1. MgCd4Zn2Te7 [Imm2, orthorhombic], Al_Zn (site 1 of 2), 1/4 substitution: r²SCAN+rVV10 (remark: doubtful: it includes the strain energy of another functional's geometry) ΔE_sub 1.2 eV
2. PtPb2 [I4/mcm, tetragonal], Ag_Pb, 1/16 substitution: r²SCAN+rVV10 ΔE_sub 0.3 eV